First-principles data

In3GaSb2Bi2 in C2, no. 5 was studied in DFT-LDA (remark: doubtful: it includes the strain energy of another functional's geometry), where its ΔE_mix vs. I-42d In2SbBi and I-42d Ga2SbBi equals 3.982 meV per atom.